First-principles data

Co2P2O7 (P21/c) | r²SCAN+U | root mean square displacement (RMSD) of O along the crystallographic a axis at 298 K 0.099 Å | rms vibrational amplitude of O in the b direction at 298 K 0.098 Å | root-mean-square displacement of oxygen along the c axis at 298 K 0.101 Å
Tutton salt Rb2Mn(SO4)2·6H2O | r²SCAN+U | root mean square displacement (RMSD) of O along the crystallographic a axis at 298 K 0.170 Å | rms vibrational amplitude of O in the b direction at 298 K 0.166 Å | root-mean-square displacement of oxygen along the c axis at 298 K 0.168 Å